{"formula": "Lu2IrNi", "sg": "Fm-3m", "case": "on the lattice of Dy2IrNi", "xc": "PBEsol", "DOS within ~0.2 eV of E_F [states/eV per atom]": 0.506, "Fermi velocity averaged over the Fermi surface [10⁵ m/s]": 6.257, "largest single-site spin moment (m_max) [Bohr magnetons]": 0.000}
{"formula": "cubic gold germanide AuGe2", "sg": "Fm-3m, no. 225", "xc": "PBE", "DOS within ~0.2 eV of E_F [states/eV per atom]": 0.523, "Fermi velocity averaged over the Fermi surface [10⁵ m/s]": 8.647}
{"formula": "trigonal TaSbI", "sg": "P3m1, no. 156", "xc": "optB88-vdW", "DOS within ~0.2 eV of E_F [states/eV per atom]": 0.723, "Fermi velocity averaged over the Fermi surface [10⁵ m/s]": 4.108}
{"formula": "rhombohedral Si5Ge3Sn2", "sg": "R3m, no. 160", "case": "(0001) biaxial strain, ε = +0.75%", "xc": "PBE", "DOS within ~0.2 eV of E_F [states/eV per atom]": 0.062, "E(ε) − E(0) [meV/atom]": 1.053, "mean biaxial stress (tension positive) [GPa]": 1.040}
{"formula": "GaInNSb", "sg": "R3m", "xc": "r²SCAN", "DOS within ~0.2 eV of E_F [states/eV per atom]": 0.244}
{"formula": "tetragonal cesium copper vanadium nitride CsCuVN2", "sg": "P-4m2, no. 115", "xc": "PBEsol", "DOS within ~0.2 eV of E_F [states/eV per atom]": 0.485, "spin polarization P close to the Fermi level [%]": 0.64}
{"formula": "Au2Ge2Se5", "sg": "P-3m1", "xc": "r²SCAN", "remark": "doubtful", "DOS within ~0.2 eV of E_F [states/eV per atom]": 0.455}
{"formula": "cubic intermetallic VFe", "sg": "Pm-3m, no. 221", "case": "(001) biaxial strain, ε = -0.5%", "xc": "LDA", "DOS within ~0.2 eV of E_F [states/eV per atom]": 1.507, "Fermi velocity averaged over the Fermi surface [10⁵ m/s]": 2.575, "spin polarization P close to the Fermi level [%]": 57.94, "largest single-site spin moment (m_max) [Bohr magnetons]": 0.731, "measured": "unstrained VFe (Pm-3m): ordered moment = 0.91 μB (for Fe, ordered alloy, average Fe moment)"}
{"formula": "tetragonal hafnium molybdenum silicide Hf2MoSi6", "sg": "I4/mmm, no. 139", "xc": "LDA", "DOS within ~0.2 eV of E_F [states/eV per atom]": 0.376}
{"formula": "hexagonal tantalum phosphide", "sg": "P-6m2, no. 187", "case": "(11-20) biaxial strain, ε = -0.75%", "xc": "PBEsol", "DOS within ~0.2 eV of E_F [states/eV per atom]": 0.150, "Fermi velocity averaged over the Fermi surface [10⁵ m/s]": 4.196, "E(ε) − E(0) [meV/atom]": 2.413, "mean biaxial stress (tension positive) [GPa]": -3.214}
{"formula": "MnAg2Sn", "sg": "Fm-3m", "xc": "PBEsol", "DOS within ~0.2 eV of E_F [states/eV per atom]": 0.336, "Fermi velocity averaged over the Fermi surface [10⁵ m/s]": 7.108, "spin polarization P close to the Fermi level [%]": -34.85, "elastic stiffness constant C11 [GPa]": 91.79, "elastic stiffness constant C12 [GPa]": 100.2, "elastic stiffness constant C44 [GPa]": 49.10}
{"formula": "HfZr2NbN4", "sg": "Cmmm", "xc": "PBEsol", "DOS within ~0.2 eV of E_F [states/eV per atom]": 0.365}
{"formula": "C40 VSi2", "sg": "P6422", "case": "-4.5% biaxial strain in the (10-10) plane, other dimensions held", "xc": "r²SCAN", "DOS within ~0.2 eV of E_F [states/eV per atom]": 0.480, "E(ε) − E(0) [meV/atom]": 93.01, "mean biaxial stress (tension positive) [GPa]": -29.59}
{"formula": "Zr3In2Ga3", "sg": "P-6m2", "xc": "LDA", "DOS within ~0.2 eV of E_F [states/eV per atom]": 0.591}
{"formula": "beta-TiPt", "xc": "r²SCAN", "DOS within ~0.2 eV of E_F [states/eV per atom]": 1.314}
{"formula": "hexagonal gold cobalt arsenide AuCoAs", "sg": "P-62m, no. 189", "case": "at 2.5 gigapascals", "xc": "r²SCAN", "DOS within ~0.2 eV of E_F [states/eV per atom]": 0.565, "spin polarization P close to the Fermi level [%]": -25.73, "largest single-site spin moment (m_max) [Bohr magnetons]": 1.682}
{"formula": "tetragonal barium palladium phosphide BaPd2P2", "sg": "P4/mmm, no. 123", "case": "lattice parameters set to BaPd2As2 values", "xc": "LDA", "remark": "doubtful", "DOS within ~0.2 eV of E_F [states/eV per atom]": 0.272}
{"formula": "gamma-titanium monohydride", "sg": "P4_2/mmc, no. 131", "case": "(001) biaxial strain, ε = +1.5%", "xc": "PBE", "DOS within ~0.2 eV of E_F [states/eV per atom]": 0.599, "Fermi velocity averaged over the Fermi surface [10⁵ m/s]": 2.455, "E(ε) − E(0) [meV/atom]": 2.487, "mean biaxial stress (tension positive) [GPa]": 2.661}
{"formula": "Cr2AlNbTe6", "sg": "R3", "xc": "PBE", "DOS within ~0.2 eV of E_F [states/eV per atom]": 0.424, "spin polarization P close to the Fermi level [%]": -29.91, "largest single-site spin moment (m_max) [Bohr magnetons]": 2.722}
{"formula": "orthorhombic PbBeSSe", "sg": "Pmm2, no. 25", "xc": "r²SCAN", "remark": "doubtful", "DOS within ~0.2 eV of E_F [states/eV per atom]": 0.024}
{"formula": "orthorhombic TiGeSi", "sg": "Fdd2, no. 43", "xc": "PBE", "DOS within ~0.2 eV of E_F [states/eV per atom]": 0.373}
{"formula": "Ge2Nb3C3Sn2", "sg": "R3m", "xc": "r²SCAN", "DOS within ~0.2 eV of E_F [states/eV per atom]": 0.657}
{"formula": "hexagonal RuWCN", "sg": "P6_3mc, no. 186", "xc": "AM05", "DOS within ~0.2 eV of E_F [states/eV per atom]": 0.643}
{"formula": "Ag2MnSiO4", "sg": "P-3m1", "xc": "PBE+U", "DOS within ~0.2 eV of E_F [states/eV per atom]": 0.171, "spin polarization P close to the Fermi level [%]": 59.05, "largest single-site spin moment (m_max) [Bohr magnetons]": 3.285}
{"formula": "hexagonal intermetallic LaIr5", "sg": "P6/mmm, no. 191", "xc": "LDA", "DOS within ~0.2 eV of E_F [states/eV per atom]": 1.319}
{"formula": "rhombohedral intermetallic AuAg3In", "sg": "R3m, no. 160", "case": "+1.5% biaxial strain parallel to (0001), zero out-of-plane strain", "xc": "rSCAN", "remark": "doubtful", "DOS within ~0.2 eV of E_F [states/eV per atom]": 0.316}
{"formula": "monoclinic W2MoGeSi5", "sg": "Cm, no. 8", "case": "(100) biaxial strain, ε = +2%", "xc": "r²SCAN", "DOS within ~0.2 eV of E_F [states/eV per atom]": 0.086, "E(ε) − E(0) [meV/atom]": 17.81, "mean biaxial stress (tension positive) [GPa]": 10.10}
{"formula": "hexagonal WReS2Te2", "sg": "P-6m2, no. 187", "xc": "rev-vdW-DF2", "DOS within ~0.2 eV of E_F [states/eV per atom]": 0.413}
{"formula": "WNbO4", "sg": "P-6m2", "xc": "LDA", "DOS within ~0.2 eV of E_F [states/eV per atom]": 0.433}
{"formula": "orthorhombic intermetallic Ag2NiSn", "sg": "Pmmn, no. 59", "case": "at 20 gigapascals", "xc": "TPSS", "DOS within ~0.2 eV of E_F [states/eV per atom]": 0.349}
{"formula": "Na2ReMoO6", "sg": "R-3", "case": "+3.6% shear strain between [1-100] and [0001]", "xc": "PBE", "DOS within ~0.2 eV of E_F [states/eV per atom]": 0.280, "E(ε) − E(0) [meV/atom]": 4.811, "shear stress component [GPa]": 3.833}
{"formula": "tetragonal intermetallic PdNiV", "sg": "P4/nmm, no. 129", "xc": "PBE", "DOS within ~0.2 eV of E_F [states/eV per atom]": 0.994, "spin polarization P close to the Fermi level [%]": 29.52, "largest single-site spin moment (m_max) [Bohr magnetons]": 0.742}